DFT results

| Formula | Space group | Case | Functional | Remark | Result |
|---|---|---|---|---|---|
| tetragonal Au2SnSr3 | P4/mmm | (101)-oriented surface, 14.4 Å film | GGA-PBEsol | - | surface energy per unit area 0.82 J/m² |
| tetragonal Cu3Pt2 | P42/m | (110)-oriented surface, 8.2 Å film | WC | - | work function Φ 4.91 eV |
| tetragonal CoFe2NiSn4Zr4 | P4 | - | GGA-PBEsol | - | mean density of states in a window of roughly ±0.4 eV centred on EF 0.731 states/eV per atom; near-EF spin polarization -26.90 %; largest local spin magnetic moment μ_spin 1.072 Bohr magnetons; excess enthalpy over a mechanical mixture of P4212 Zr2Sn2FeCo and P4212 Zr2Sn2FeNi -0.190 meV atom⁻¹ |
| tetragonal As2MgPd7Te2 | I4/mmm | Se on the Te site (SeTe), 1 in 4 | N12 | doubtful: it includes the strain energy of another functional's geometry | ΔE_sub 0.37 eV |